WPt3 in P63/mmc, Ta substituting for W, 1 in 6 / SevenNet-l3i5 (machine-learned potential) / substitution energy -1.47 eV
tetragonal La<sub>4</sub>AgZn<sub>3</sub> in P4/mmm, tetragonal, Zr incorporated on the La sublattice (next to 4 Ag, 6 La and 4 Zn), site fraction 1/16 / GGA-PBEsol / substitution energy 0.46 eV
β-MgMoO<sub>4</sub>, W incorporated on the Mo sublattice (site 2 of 2), site fraction 1/4 / HSE06 (remark: doubtful) / substitution energy -0.66 eV
trigonal Mo<sub>3</sub>SnS<sub>4</sub>Se<sub>4</sub> in P3m1, trigonal, As incorporated on the S sublattice (site 2 of 4), site fraction 1/12 / r²SCAN (remark: doubtful: it includes the strain energy of another functional's geometry) / substitution energy 1.51 eV
tetragonal W<sub>2</sub>IrCo in P4/mmm, tetragonal, Cu incorporated on the Co sublattice, site fraction 1/8 / BEEF-vdW (remark: doubtful: it includes the strain energy of another functional's geometry) / substitution energy 0.78 eV
orthorhombic La<sub>2</sub>Pt<sub>4</sub>NiGa<sub>3</sub> in C222, orthorhombic, Si incorporated on the Ga sublattice (5-fold site), site fraction 1/9 / r²SCAN / substitution energy -0.54 eV
orthorhombic ZnVO<sub>3</sub> in Cmcm, orthorhombic, N incorporated on the O sublattice (4-fold site), site fraction 1/18 / r²SCAN / substitution energy 3.40 eV
Hf2Pt3Ni3 in P63/mmc, Y substituting for Hf (site 2 of 2), 1 in 12 / SevenNet-0 (machine-learned potential) / substitution energy 0.54 eV
wurtzite ZnS in P63mc, Zr substituting for Zn, 1 in 18 / SevenNet-l3i5 (machine-learned potential) / substitution energy -0.35 eV
chalcopyrite CuInSe<sub>2</sub>, Ca incorporated on the In sublattice, site fraction 1/8 / r²SCAN / substitution energy -1.76 eV
tetragonal YZn<sub>6</sub>Ga<sub>2</sub> in P4/mmm, tetragonal, La incorporated on the Y sublattice, site fraction 1/4 / BEEF-vdW (remark: doubtful: it includes the strain energy of another functional's geometry) / substitution energy -0.43 eV
CdHgTe2 in Pm, Al substituting for Hg (site 1 of 3), 1 in 6 / r²SCAN / substitution energy 0.00 eV